DFT results

We ran r2SCANh on Ca2SiSe4 (No. 62) and found that its cell volume per atom is 28.4 A^3/atom.
We ran hybrid DFT (HSE06) on LiAgO2H2 (No. 12) and found that its calculated direct gap E_g^dir is 4.27 eV and its mass density is 4.41 g/cm3.
We ran DFT (PBE) on Ir5Ru2Cr (No. 65) and found that its shear modulus is 211 GPa and its E-modulus is 517 GPa.
When TaSn2O2F5 (No. 2) (ISPIN = 1) is calculated with r2SCAN+rVV10, the cell volume per atom is 17.4 A^3/atom.